Calculated properties

Task: estimate the r2SCAN+rVV10 result for Mn(OH)3 (manganic hydroxide) [#1].
Answer: mean atomic volume 7 Å3/atom

Q: What does r2SCAN+rVV10 give for Cs2TcBr6 [Fm-3m]?
A: The net magnetic moment μ is 0.0 Bohr magnetons per atom.

Task: estimate the r2SCAN+U result for LiSr2NiO4 [I4/mmm].
Answer: calculated band gap 1.1 eV

Q: What does r2SCAN give for KMn4AsS3 [#63]?
A: The mean atomic volume is 26 Å3/atom.